{"compound": "CdZn4S3Te2", "space_group": "R3m", "system": "-0.75% biaxial strain in the (11-20) plane", "method": "PBEsol", "E_strained − E_unstrained [meV/atom]": 0.886, "mean in-plane stress σ∥ (positive = tensile) [GPa]": -0.799}
{"compound": "monoclinic ZrO2", "system": "[010] axis strained uniaxially by -1.2%", "method": "PET-OMat-S (machine-learned potential)", "E_strained − E_unstrained [meV/atom]": 1.033, "σ_uniaxial (tensile > 0) [GPa]": -2.338}
{"compound": "rhombohedral TeO3", "space_group": "R-3c", "system": "[0001] axis strained uniaxially by +0.8%", "method": "r2SCAN+D3(BJ)", "E_strained − E_unstrained [meV/atom]": 0.495, "σ_uniaxial (tensile > 0) [GPa]": 1.823}
{"compound": "tetragonal Pb3Sn2SeTe4", "space_group": "I4mm", "system": "[100] axis strained uniaxially by +2.4%", "method": "PBEsol", "E_strained − E_unstrained [meV/atom]": 2.508, "σ_uniaxial (tensile > 0) [GPa]": 1.028}
{"compound": "cubic MnRh2Ga", "space_group": "Fm-3m", "system": "[001] axis strained uniaxially by -1.5%", "method": "MACE-MPA-0 (machine-learned potential)", "E_strained − E_unstrained [meV/atom]": 1.476, "σ_uniaxial (tensile > 0) [GPa]": -2.324}
{"compound": "orthorhombic SiS2", "space_group": "Pna2_1", "system": "ε_biax = -0.75% in the (001) plane", "method": "SCAN+rVV10", "E_strained − E_unstrained [meV/atom]": 0.927, "mean in-plane stress σ∥ (positive = tensile) [GPa]": -0.816}
{"compound": "tetragonal AgHg2GaS4", "space_group": "I-42m", "system": "ε_biax = -1% in the (001) plane", "method": "r2SCAN+SOC", "E_strained − E_unstrained [meV/atom]": 0.750, "mean in-plane stress σ∥ (positive = tensile) [GPa]": -0.512}
{"compound": "CaTe", "space_group": "P63/mmc", "system": "+1.5% uniaxial strain along [1-100]", "method": "PBEsol", "E_strained − E_unstrained [meV/atom]": 1.095, "σ_uniaxial (tensile > 0) [GPa]": 0.772}
{"compound": "rhombohedral Y2CS", "space_group": "R3m", "system": "ε_biax = -0.75% in the (11-20) plane", "method": "PBEsol", "E_strained − E_unstrained [meV/atom]": 1.729, "mean in-plane stress σ∥ (positive = tensile) [GPa]": -1.822}
{"compound": "zincblende CdSe", "system": "ε_biax = +3% in the (111) plane", "method": "PBEsol", "E_strained − E_unstrained [meV/atom]": 12.66, "mean in-plane stress σ∥ (positive = tensile) [GPa]": 2.438}
{"compound": "orthorhombic KNbO3", "space_group": "Amm2", "system": "ε_biax = +0.8% in the (010) plane", "method": "optB88-vdW", "E_strained − E_unstrained [meV/atom]": 1.624, "mean in-plane stress σ∥ (positive = tensile) [GPa]": 2.429}
{"compound": "hexagonal ZnTe", "space_group": "P6_422", "system": "ε_biax = -1.2% in the (11-20) plane", "method": "BEEF-vdW", "E_strained − E_unstrained [meV/atom]": 2.281, "mean in-plane stress σ∥ (positive = tensile) [GPa]": -1.061}
{"compound": "rhombohedral ordered Cd0.6Hg0.4Se", "space_group": "R3m", "system": "under biaxial strain of +1% in the (10-10) plane, other dimensions fixed", "method": "PBEsol", "E_strained − E_unstrained [meV/atom]": 1.989, "mean in-plane stress σ∥ (positive = tensile) [GPa]": 1.102}
{"compound": "rhombohedral ordered Mg0.6Zn0.4O", "space_group": "R-3m", "system": "under biaxial strain of +1.6% in the (0001) plane, other dimensions fixed", "method": "PBEsol", "E_strained − E_unstrained [meV/atom]": 5.736, "mean in-plane stress σ∥ (positive = tensile) [GPa]": 6.240}
{"compound": "In4GaP3Sb2", "space_group": "R3m", "system": "+0.8% biaxial strain in the (11-20) plane", "method": "PET-OMAD-S (machine-learned potential)", "E_strained − E_unstrained [meV/atom]": 1.067, "mean in-plane stress σ∥ (positive = tensile) [GPa]": 0.756}
{"compound": "monoclinic Cu2SnS3", "space_group": "Cc", "system": "[001] axis strained uniaxially by +1%", "method": "MACE-MPA-0+D3(BJ) (machine-learned potential)", "E_strained − E_unstrained [meV/atom]": 0.350, "σ_uniaxial (tensile > 0) [GPa]": 0.583}
{"compound": "InGa4As2Sb3", "space_group": "R3m", "system": "+0.75% uniaxial strain along [0001]", "method": "HSE06", "E_strained − E_unstrained [meV/atom]": 0.524, "σ_uniaxial (tensile > 0) [GPa]": 0.803}
{"compound": "orthorhombic Mg3SSe2", "space_group": "Immm", "system": "ε_biax = +2% in the (001) plane", "method": "r2SCAN", "E_strained − E_unstrained [meV/atom]": 7.198, "mean in-plane stress σ∥ (positive = tensile) [GPa]": 2.934}
{"compound": "rhombohedral ordered In0.5Al2.5N2As", "space_group": "R3", "system": "under biaxial strain of +2.4% in the (0001) plane, other dimensions fixed", "method": "r2SCAN", "E_strained − E_unstrained [meV/atom]": 16.02, "mean in-plane stress σ∥ (positive = tensile) [GPa]": 6.436}
{"compound": "orthorhombic CsMgAgS2", "space_group": "Cmme", "system": "under biaxial strain of +3% in the (010) plane, other dimensions fixed", "method": "PBEsol", "E_strained − E_unstrained [meV/atom]": 7.886, "mean in-plane stress σ∥ (positive = tensile) [GPa]": 1.477}
{"compound": "tetragonal ordered CuIn0.5Ga0.5Te2", "space_group": "I-42m", "system": "ε_biax = +1.5% in the (001) plane", "method": "WC", "E_strained − E_unstrained [meV/atom]": 2.261, "mean in-plane stress σ∥ (positive = tensile) [GPa]": 0.904}
{"compound": "Sr6ZrO8", "space_group": "Fm-3m", "system": "+3% uniaxial strain along [111]", "method": "rigid-ion Morse (force field)", "E_strained − E_unstrained [meV/atom]": 4.424, "σ_uniaxial (tensile > 0) [GPa]": 2.718}
{"compound": "Co2HfGa", "space_group": "P4/mmm", "system": "-3% biaxial strain in the (001) plane", "method": "MACE-MPA-0 (machine-learned potential)", "E_strained − E_unstrained [meV/atom]": 14.45, "mean in-plane stress σ∥ (positive = tensile) [GPa]": -5.758}
{"compound": "monoclinic WMo2S2Se4", "space_group": "Cm", "system": "[010] axis strained uniaxially by +1.2%", "method": "r2SCAN+D3(BJ)", "E_strained − E_unstrained [meV/atom]": 1.630, "σ_uniaxial (tensile > 0) [GPa]": 2.188}
{"compound": "tetragonal ZnIn2Se4", "space_group": "P-42m", "system": "ε_biax = -2% in the (001) plane", "method": "r2SCAN+D4", "E_strained − E_unstrained [meV/atom]": 3.836, "mean in-plane stress σ∥ (positive = tensile) [GPa]": -1.174}
{"compound": "trigonal Zr3S2Se4", "space_group": "P-3m1", "system": "under biaxial strain of +2% in the (0001) plane, other dimensions fixed", "method": "LDA", "E_strained − E_unstrained [meV/atom]": 8.703, "mean in-plane stress σ∥ (positive = tensile) [GPa]": 2.935}
{"compound": "Heusler ScPd2Sn", "space_group": "Fm-3m", "system": "[001] axis strained uniaxially by +1%", "method": "CHGNet 0.3.0 (machine-learned potential)", "E_strained − E_unstrained [meV/atom]": -0.032, "σ_uniaxial (tensile > 0) [GPa]": -0.066}
{"compound": "monoclinic MgSbSe2I", "space_group": "C2/m", "system": "[100] axis strained uniaxially by -1.6%", "method": "r2SCAN", "E_strained − E_unstrained [meV/atom]": 0.911, "σ_uniaxial (tensile > 0) [GPa]": -0.648}
{"compound": "monoclinic Sc2S3", "space_group": "C2/m", "system": "[010] axis strained uniaxially by -0.75%", "method": "PET-OMat-S (machine-learned potential)", "E_strained − E_unstrained [meV/atom]": 0.379, "σ_uniaxial (tensile > 0) [GPa]": -0.770}
{"compound": "K4SeSO6", "space_group": "P3m1", "system": "-3% biaxial strain in the (0001) plane", "method": "PBEsol", "E_strained − E_unstrained [meV/atom]": 6.263, "mean in-plane stress σ∥ (positive = tensile) [GPa]": -1.837}
{"compound": "cubic NaYRuH6", "space_group": "F-43m", "system": "ε_biax = -2.4% in the (111) plane", "method": "vdW-DF3-opt2", "E_strained − E_unstrained [meV/atom]": 5.532, "mean in-plane stress σ∥ (positive = tensile) [GPa]": -3.973}
{"compound": "Mg2Cd5STe6", "space_group": "R3m", "system": "-1.2% biaxial strain in the (0001) plane", "method": "PET-MAD-S 1.6 (machine-learned potential)", "E_strained − E_unstrained [meV/atom]": 1.956, "mean in-plane stress σ∥ (positive = tensile) [GPa]": -0.815}